DFT results

crystal	case	functional	result
transition state of the gas-phase reaction Hf(MeCp)2(CH3)2 + HOSiH2OSiH2OH → Hf(OSiH2OSiH2OH)(MeCp)2(CH3) + CH4	singlet path, step 1 of 2; path: direct proton transfer from the second OH; second reactant: a molecular model of a pair of neighbouring silanols; surface modeled: silica	ωB97X-D3(BJ)	Hf–C distance (bond broken in the reaction) 2.50 Å; Mayer bond index of the Hf-C bond that the reaction cleaves 0.76; H-O distance (shorter bond that the reaction breaks) 0.97 Å; H-O Mayer bond order (shorter bond that the reaction breaks) 0.90; H-O distance (longer bond that the reaction breaks) 1.04 Å; H-O Mayer bond order (longer bond that the reaction breaks) 0.62
the gas-phase reaction Hf(N(CH3)2)3Cp + Si(NH2)4 → Hf(N(CH3)2)3(NH2) + Si(NH2)3(cyclo[CHCHCHCHCH])	second reactant: a molecular model of an amino group; surface modeled: silicon nitride	ωB97X-D3(BJ)	Hf–C interatomic distance for the bond that reacts in the first reactant 2.51 Å; Mayer bond order of the reacting Hf-C bond in the first reactant 1.60; Hirshfeld charge of Hf in the first reactant 0.63 e; reacting Si-N bond distance in reactant 2 1.72 Å; BO_Mayer(Si–N) of the reacting bond in reactant 2 1.18; q(Si) (Hirshfeld, second reactant) 0.46 e
transition state of the gas-phase reaction Hf(CH3)2Cp2 + SiH3OSiOSiH3 → Hf(Si(CH3)(OSiH3)2)(CH3)Cp2	singlet path; second reactant: a molecular model of a twofold Si, which is a silylene; surface modeled: silica	ωB97X-D3(BJ)	Hf-C distance (breaking bond) 2.28 Å; breaking-bond Hf-C MBO 0.97; r(Hf–Si) for the bond being formed 3.56 Å; Mayer bond order of the incipient Hf···Si bond 0.22; r(Si–C) for the bond being formed 2.88 Å; Mayer bond order of the incipient Si···C bond 0.13